Calculated properties

When Zr2CN (space group P4/mmm) is calculated with PBE, the ρ_calc is 6.878 g/cm^3, the mean nearest-neighbour distance is 2.324 angstrom, the average distance from N to its 6 nearest neighbors is 2.326 angstrom and the average distance from C to its 6 nearest neighbors is 2.326 angstrom.